First-principles data

Ir(cyclo[C(CH2)CHCHCHCH])(cod) adsorbed on Ir(111), cod: 1,5-cyclooctadiene / r2SCAN+rVV10//rev-vdW-DF2 (remark: the same calculation in rev-vdW-DF2 missed its lab check) / formation energy with Ir(s), CH₄(g) and H₂(g) as reference states: 12.35 eV
CH₃C(C)C(CH)CH₃ on the (0001) surface of ruthenium / optB88-vdW//rev-vdW-DF2 (remark: the same calculation in rev-vdW-DF2 missed its lab check) / formation energy w.r.t. CH₄(g) + H₂(g): 3.98 eV
an interstitial N2 molecule in amorphous InGaZnO4 of low density (5.53 g/cm³), at a site beside a void where it rests at charge 0 as an N2 molecule, with N bonded to no metal, and N bonded to no metal, Fermi level at the conduction band minimum, against N2 gas / HISS (remark: a learned potential made the glass; not checked against measurements; without dispersion; one site in one model) / ΔEf (charge 0): 0.73 eV
bcc Mo(111) surface vacancy, larger 135-site slab cell, bulk-terminated surface / RPBE (remark: not checked against measurements; this ideal face wouldn't be stable in equilibrium) / bulk-referenced formation energy: 0.40 eV
Rh(CH₂CHCH₂)₂(CH₂CHCH) on the (111) surface of rhodium / r2SCAN+rVV10//rev-vdW-DF2 (remark: the same calculation in rev-vdW-DF2 missed its lab check; the slab's lower magnetic state isn't used) / formation energy with Rh(s), CH₄(g) and H₂(g) as reference states: 7.87 eV